Calculated properties

formula; space group; functional; shear modulus [GPa]; Young's modulus [GPa]
rhombohedral La2C3N6; R-3c; r²SCAN; 13; 37
orthorhombic PtPu; Cmcm; r²SCAN; 30; 82